DFT results

| Crystal | Symmetry | Case | Theory | Remark | E_vac − E_VBM [eV] |
|---|---|---|---|---|---|
| PtTeCl2 | P-1 | isolated sheet, number of layers: 4 | rev-vdW-DF2 | - | 6.87 |
| (110) ordered Sr0.5Ca0.5O surface | P4/mmm | 12.4 Å thick film | r2SCAN+D3(BJ)-ATM | - | 3.77 |
| (100) ordered In0.5Al0.5S surface | I4/mcm | 11.7 Å thick film | HSE06 | - | 5.43 |
| VSe2H | R3m | isolated sheet, number of layers: 2 | r2SCAN+D3(BJ) | - | 5.67 |
| ordered GaTe0.5Se0.5 | P3m1 | isolated sheet, number of layers: 3 | r2SCAN+D3(BJ) | doubtful | 4.67 |
| (001) tin sesquiselenide surface | Pnma | 21.4 Å thick film | optB86b-vdW | - | 5.25 |
| half-Heusler TiNiGe | F-43m | (110) surface, 11.9 Å film | OFR2 | - | 4.21 |
| SrCuSeF | P4/nmm | (100) surface, 8.0 Å film | LDA | - | 4.09 |
| SrAlSiH | - | (11-20) film, about 8 Å thick | rev-vdW-DF2 | - | 4.27 |
| (010) RaAg2SnS4 surface | I222 | 7.2 Å thick film | HSE06 | - | 6.49 |
| (010) AuSnInSe3 surface | Cmcm | 13.9 Å thick film | LDA | - | 5.02 |
| (110) Y2AuP2O surface | C2/m | 3.8 Å thick film | PBEsol | - | 5.24 |
| (110) InGaNAs surface | Pmc2_1 | 16.4 Å thick film | HISS+SOC | - | 5.72 |
| (11-20) NaHgF3 surface | R3c | 8.8 Å thick film | r2SCAN | - | 7.54 |
| (001) K2HgCl4 surface | C2/m | 6.9 Å thick film | r2SCAN | - | 6.21 |
| (010) BaSiTe3 surface | P-1 | 7.7 Å thick film | HSE06 | - | 5.56 |
| (100) ordered Mg0.5Cd0.5S0.5Se0.5 surface | Pmn2_1 | 6.2 Å thick film | r2SCAN | - | 6.21 |
| (010) ordered AlP0.8As0.2 surface | Cm | 5.8 Å thick film | TM | - | 5.57 |
| BaSnNb2O8 | C2/m | (100) surface, 4.5 Å film | PBEsol | - | 6.01 |
| Nb3ReSe8 | Cm | isolated sheet, 1-layer slab | r2SCAN | - | 5.54 |
| gadolinia | - | film with its surfaces parallel to the (11-20) planes, slab thickness of about 7 Å | PBEsol | - | 4.05 |
| (001) ordered Si0.5Sn0.5 surface | P4_322 | hydrogen-terminated film, 7.4 Å thick | MS-B86bl | - | 5.30 |
| (100) strontium lanthanum gallate surface | I4mm | 5.8 Å thick film | r2SCAN+D3(BJ)-ATM | - | 4.42 |
| (11-20) CdZn2S2Te surface | P3m1 | 6.1 Å thick film | HISS | - | 6.36 |